DFT results

rev-vdW-DF2 run on CF on N-precovered Ru(0001) (5.9 N/nm²), A = 1.02 nm² finished: minimum adsorbate–surface C–Ru distance = 2.01 Å, carbon–fluorine bond length in the adsorbate = 1.32 Å